Zr3Nb3Hg2 intermetallic (P321, trigonal), superlattice with a 3 + 3 repeat by PBEsol → E_f -0.09 eV/atom
Ba2Sb (I4/mmm) by PET-OMAD-S (machine-learned potential) → E_f -0.86 eV/atom
MoSSe, sheet, two layers, parallel, S over a hollow by PBE+D3(BJ) → bilayer binding energy 0.512 J/m2
yttrium gallium scandium nitride (YGaSc4N6) (P2/c, monoclinic), superlattice with a 2 + 2 repeat by MACE-MPA-0 (machine-learned potential) → V/N 11.8 Å^3/atom
yttrium indium chloride (YInCl2), freestanding sheet, 2L, parallel orientation, Cl eclipsing Cl by LDA (VWN) → N(E) within ~0.2 eV of E_F 0.981 states/eV per atom
ZrSnSe2S2 (Cmm2), 2 + 2 superlattice by PBE (remark: doubtful: it includes the strain energy of another functional's geometry) → E_f -0.73 eV/atom
manganese cobalt silicide (MnCoSi) (P63/mmc, hexagonal) by RPBE → magnetization M 0.82 μ_B/atom
Zn4S2TeSe (P-4m2, tetragonal), superlattice with a 2 + 2 repeat by Stillinger-Weber (force field) → V/N 23.0 Å^3/atom